bare amorphous HfO2 surface, tetrakis(dimethylamido)hafnium adsorbed on a full inhibitor layer of aniline (bound by aniline → C6H6N* + H*; 1.7 per nm²), 1.19 nm² periodic slab model by r2SCAN+rVV10 (remark: one patch of a glass that a learned potential made) => minimum N(molecule)–Hf(surface) distance 2.33 Å, minimum Hf(molecule)–O(surface) distance 2.24 Å, Δz of the precursor's Hf from the undisturbed layer's top heavy atom, positive above it -1.0 Å, net molecular charge in the adsorbed state (Bader partitioning) 0.06 e